DFT results

crystal  space group  system  theory  remark  result  measured
Bi2 K1 Mg4 Sb1  P4/mmm, #123  +2.4% uniaxial strain along [001]  HSE06  -  cell length a 4.730 angstrom; unit-cell parameter c 11.49 angstrom; volumetric mass density 4.368 g/cc; average nearest-neighbor distance ⟨d_NN⟩ 3.047 angstrom; d_min(K–first shell) 4.022 angstrom; longest K bond length in the first coordination shell 4.730 angstrom  -
Cs1 F6 H1 Hf1  P1, #1  -  PBEsol  doubtful  cell length a 5.133 angstrom; unit-cell edge length b 5.516 angstrom  -
F6 Mn1 Ti1  R-3, #148  -  r²SCAN  -  cell length a 5.260 angstrom; unit-cell parameter c 13.82 angstrom; volumetric mass density 3.263 g/cc; average nearest-neighbor distance ⟨d_NN⟩ 1.902 angstrom  F6 Mn1 Ti1 (VF3 type, R-3c): density 3.09 g/cm³ (powder, X-ray density)
Cd2 Hg1 Mg1 Se4  Pmm2, #25  -  r²SCAN  -  cell length a 4.321 angstrom; unit-cell edge length b 8.608 angstrom; unit-cell parameter c 6.095 angstrom; volumetric mass density 5.608 g/cc; average nearest-neighbor distance ⟨d_NN⟩ 2.618 angstrom  -
stannite-type Cu2ZnSiTe4  -  at 6 GPa  HSE06  -  cell length a 5.820 angstrom; unit-cell parameter c 11.61 angstrom; volumetric mass density 6.171 g/cc; average nearest-neighbor distance ⟨d_NN⟩ 2.503 angstrom; d_min(Si–first shell) 2.487 angstrom; longest Si bond length in the first coordination shell 2.487 angstrom  Cu2ZnSiTe4 (stannite, I-42m) at ambient pressure: density 5.77 g/cm³ (300 K, X-ray); Cu2ZnSiTe4 (tetragonal, I-42m) at ambient pressure: a = 5.972 Å
BaSrAu4Ag2Zn4  C2/m  -  r²SCAN  -  cell length a 16.55 angstrom; unit-cell edge length b 4.514 angstrom; unit-cell parameter c 7.793 angstrom; volumetric mass density 9.631 g/cc; average nearest-neighbor distance ⟨d_NN⟩ 2.772 angstrom; angle β between the conventional lattice vectors a and c 118.0 deg  -
O2 Ru2 S4 Sr1  C2, #5  +1% biaxial strain in the (001) plane  r²SCAN  -  cell length a 5.899 angstrom; unit-cell edge length b 10.29 angstrom; unit-cell parameter c 5.672 angstrom; volumetric mass density 4.354 g/cc; average nearest-neighbor distance ⟨d_NN⟩ 2.165 angstrom; d_min(Sr–first shell) 2.483 angstrom  -
As1 Mn1 O1 Sc1  P4/nmm, #129  -0.5% biaxial strain in the (001) plane  r²SCAN  -  cell length a 3.790 angstrom; unit-cell parameter c 8.534 angstrom; volumetric mass density 5.170 g/cc; average nearest-neighbor distance ⟨d_NN⟩ 2.300 angstrom; d_min(As–first shell) 2.485 angstrom; longest As bond length in the first coordination shell 2.485 angstrom  -
Nb2 S8 Sn1 Ti1  P-1, #2  +3% uniaxial strain along [001]  r²SCAN+D3(BJ)  -  cell length a 6.728 angstrom; unit-cell edge length b 6.703 angstrom; unit-cell parameter c 7.238 angstrom; volumetric mass density 3.992 g/cc; average nearest-neighbor distance ⟨d_NN⟩ 2.469 angstrom; d_min(S–first shell) 2.448 angstrom  -
Mg1 Sc1 Se2  P4/mmm, #123  -  PBEsol  -  cell length a 3.826 angstrom; unit-cell parameter c 5.480 angstrom; volumetric mass density 4.704 g/cc; average nearest-neighbor distance ⟨d_NN⟩ 2.705 angstrom  -
A15 Nb3Rh  -  -  r²SCAN  -  cell length a 5.148 angstrom; volumetric mass density 9.291 g/cc; average nearest-neighbor distance ⟨d_NN⟩ 2.650 angstrom; d_min(Nb–first shell) 2.574 angstrom; longest Nb bond length in the first coordination shell 3.152 angstrom  a = 5.115 Å (A15)
Ag2 Ba1 S3 Se1 Si1  P1, #1  -  r²SCAN  -  cell length a 6.282 angstrom; unit-cell edge length b 6.318 angstrom; unit-cell parameter c 6.323 angstrom; volumetric mass density 4.809 g/cc; average nearest-neighbor distance ⟨d_NN⟩ 2.388 angstrom  -
Ca3 S8 Sn1 Sr3  R-3m, #166  -3% uniaxial strain along [11-20]  r²SCAN  -  cell length a 8.154 angstrom; unit-cell parameter c 20.66 angstrom; volumetric mass density 3.237 g/cc; average nearest-neighbor distance ⟨d_NN⟩ 2.752 angstrom; d_min(S–first shell) 2.607 angstrom; longest S bond length in the first coordination shell 2.990 angstrom  -
Ba2 La1 Nb1 O6  I4/m, #87  -  HSE06  -  cell length a 6.057 angstrom; unit-cell parameter c 8.723 angstrom; volumetric mass density 6.251 g/cc; average nearest-neighbor distance ⟨d_NN⟩ 2.186 angstrom  -
Ga1 Nb1 Ni6  P-6m2, #187  -  r²SCAN  -  cell length a 5.080 angstrom; unit-cell parameter c 4.135 angstrom; volumetric mass density 9.251 g/cc; average nearest-neighbor distance ⟨d_NN⟩ 2.490 angstrom  -
Sn5Ge4Si  R3m  -  r²SCAN  -  cell length a 4.317 angstrom; unit-cell parameter c 53.34 angstrom; volumetric mass density 5.277 g/cc; average nearest-neighbor distance ⟨d_NN⟩ 2.600 angstrom  -